DFT results

Calculations on BOH on W(110) with optB88-vdW//rev-vdW-DF2 (remark: the same calculation in rev-vdW-DF2 missed its lab check) yield a formation energy (against BH3(g), H2O(g) and H2(g)) of -2.51 eV. With scalar-relativistic CCSD(T), we obtain for an isolated neutral Na–Sr atom pair (lowest-energy electronic solution found, head-on encounter, energy as E_CM) (remark: not checked against measurements) a distance of closest approach (at 1000 eV) of 0.4777 Å and a distance of closest approach (at 3000 eV) of 0.3112 Å. With transition-state theory on rev-vdW-DF2//r2SCAN+rVV10 (no better than guessing on published processes), we obtain for the initial uptake of Mo(CO)6 after the inhibitor C6H6 (100 Pa; a full layer wherever it stays) on bare Mo(110) vs. amorphous Si3N4, NH2 and NH densities 4.3 and 4.3 nm⁻² (precursor partial pressure 10 Pa) (remark: this method missed its lab check on sticking probabilities; first steps on ideal surfaces, not a film's selectivity; one patch of a glass that a learned potential made; the slab has a lower form; this approach missed its lab check on selectivity; uptake on Mo(110) is rough) a log10 of the uptake rate on Mo(110) over that on Si3N4 (150 °C) of 2.3, a log10 of the uptake rate on Mo(110) over that on Si3N4 (250 °C) of 1.6 and a log10 of the uptake rate on Mo(110) over that on Si3N4 (350 °C) of 1.1. Calculations on interstitial H near the a-Al2O3/a-InGaZn4O7 interface (on the a-Al2O3 side, 1.5 Å from interface 2, bonds: 1 O at charge +1, 2 Al at charge -1) with HSE06 hybrid DFT (remark: one site in one model; one charge is only metastable; its depth differs with its charge; this method missed its lab check) yield a transition level above valence band of amorphous Al2O3 (+1/-1) of 3.44 eV and a transition level below conduction band of amorphous Al2O3 (+1/-1) of 1.99 eV. With r2SCAN meta-GGA, we obtain for tetragonal (P42/nmc) ZrO2 (clamped to the polar phase's (111) plane at -3% biaxial strain, in its own lowest orientation) (remark: not checked against measurements; the tetragonal cell is distorted, and is tetragonal only on average) a mean optical permittivity of 4.81. With HISS, we obtain for defect complex of an oxygen vacancy and an added fluorine atom near the a-Al2O3/a-InGaZnO4 heterointerface (5.1 Å into the a-Al2O3 from interface 2) (remark: one site in one model; includes a wider rearrangement of the stack; a lower structure may be missing; not checked against measurements) a passivation reaction energy (negative if exothermic) exchanging atoms with F2 molecules (Fermi level at mid-gap of amorphous InGaZnO4) of -2.48 eV and a passivation reaction energy (negative if exothermic) from HF, releasing 1/2 H2 (Fermi level at mid-gap of amorphous InGaZnO4) of 0.56 eV. Calculations on Mg on an interstitial site at the Frank sessile partial dislocation of interstitial type in Si [Fd-3m] (Burgers vector 1/3⟨111⟩, line along ⟨110⟩, fault plane (111), core structure: 5/7 ring, with every atom fourfold, one defect per 15.4 Å of line) with r2SCAN meta-GGA (remark: not checked against measurements) yield a transition level above the bulk valence band (+2/0, at the core) of 0.33 eV and a transition level above the bulk valence band (+2/+1, in the bulk) of 0.58 eV. Calculations on the reaction O-H* + HBpin → O-B(pin)* + H2 (HBpin = pinacolborane) on amorphous SiO2 with 4.1 OH per 100 Å² of surface (1.45 nm² periodic slab model) with rev-vdW-DF2//r2SCAN+rVV10 (remark: r2SCAN+rVV10 missed its lab check on barriers; one patch of a glass that a learned potential made; the slab has a lower form) yield an activation barrier (from the adsorbed state) of 1.31 eV and a transition-state energy (relative to the separated reactants) of 0.33 eV. With RPBE//rev-vdW-DF2, we obtain for the step Ru(C2H5)Cl3* + H* → RuCl3* + C2H6* on RuAl(100) with Al termination (remark: a lower minimum lies just before the saddle) an activation barrier from the separately adsorbed reactants of 0.40 eV. Calculations on ruthenium on the silicon site (Ru_Si) in zinc blende SiC (charge state 0, 1×10²⁰ defects per cm³) with HSE06 (partly with r2SCAN force constants) + T-matrix and Boltzmann transport (remark: the same calculation in r2SCAN missed its lab check; may not be converged in the phonon mesh; from a small supercell, whose images affect the defect strongly) yield a lattice thermal conductivity at 200 K of 303 W/(m K), a lattice thermal conductivity at 400 K of 182 W/(m K) and a lattice thermal conductivity at 600 K of 131 W/(m K). With LAK on r2SCAN geometries, we obtain for an O atom (bonded to 4 In; 3.33 Å from the defect) at an O vacancy (charge +2; the missing O was bonded to 2 In, 1 Ga and 1 Zn; nearest metals Zn at 1.9 Å, In at 2.3 Å, In at 2.5 Å, Ga at 2.5 Å and Ga at 3.6 Å) in amorphous phase of In-Ga-Zn-O with 10:1:1 cation stoichiometry (remark: such values missed their lab check; a learned potential made the glass) a quadrupole coupling C_Q of ¹⁷O of 2.30 MHz. With B3LYP-D4/C-PCM, we obtain for the fourth transition state in the aqueous cleavage of the Si-Si bond of Si(OH)F2-SiH3 (a cluster model of silicon) by HF2⁻ (3 further explicit waters, etchant at 1 mol/L, associative path; at this point: H transfer) a Si-Si distance (bond to the leaving group) of 6.466 Å and a magnitude of the imaginary frequency of 462 cm-1. Calculations on (CH3)3CN(ads) on Mo(110) (periodic surface cell of 1.12 square nanometres) with optB88-vdW//rev-vdW-DF2 (remark: not checked against measurements) yield a mean formation energy per adsorbate (0.9 per nm², against CH4(g), NH3(g) and H2(g)) of 0.58 eV, a mean formation energy per adsorbate (1.8 per nm², against CH4(g), NH3(g) and H2(g)) of 0.56 eV, a mean formation energy per adsorbate (2.7 per nm², against CH4(g), NH3(g) and H2(g)) of 0.62 eV and a mean formation energy per adsorbate (3.6 per nm², against CH4(g), NH3(g) and H2(g)) of 0.69 eV. Calculations on the gas-phase dissociation HfCpBr2⁻ → HfBr2⁻ + Cp with ωB97M-V//ωB97X-D3(BJ) (remark: not checked against measurements; a ground state's spin is unsure) yield a dissociation energy at 0 K of 4.07 eV. With B2GP-PLYP-D3(BJ)//ωB97X-D3(BJ), we obtain for the gas-phase dissociative electron attachment e⁻ + SbH2(iPr) → SbH2 + iPr⁻ (remark: not checked against measurements) a thermochemical threshold energy at 0 K of 2.44 eV. Calculations on a vacancy of Si in HfSiO4 [I41/amd] (charge -4, atom: Hf with 8 O at 2.05 to 2.32 Å, 2.8 Å from the defect) with HSE06 ΔSCF on r2SCAN geometries (remark: such values missed their lab check, which had only other elements; the frozen core may make Hf's shifts 10 to 20% too large) yield a core-level Hf 4f binding-energy shift (relative to the perfect crystal) of -1.75 eV.